First-principles data

1. (111) NiSi2 surface (Fm-3m), 15.6 Å film: LDA (VWN) (remark: doubtful: it includes the strain energy of another functional's geometry) surface energy γ 1.30 J/m²
2. rhombohedral Sb2Se3, atomically thin sheet, 1 layer: HSE06+D3(BJ) computed lowest direct band-gap energy E_dir 1.223 eV [experimental value: bulk Sb2Se3 (phase not stated): smallest direct gap 1.17 eV (polycrystal, stoichiometric)]
3. MoSn3S8 (R-3m): LDA density of states within about 0.4 eV of the Fermi energy 0.487 states/eV per atom
4. TiSnGe4Si2O16 (Pmm2): rigid-ion Morse (force field) Voigt–Reuss–Hill shear modulus 136.4 GPa, Young's modulus (Voigt–Reuss–Hill average) 350.0 GPa, highest Γ-point phonon frequency of the simulation cell 989.8 cm-1, mixing energy relative to SnGe2SiO8 and TiGe2SiO8 in the Pmmn structure 2.154 meV atom⁻¹, isotropic Poisson ratio (VRH) 0.283, polycrystalline P-wave velocity 9.008 km s⁻¹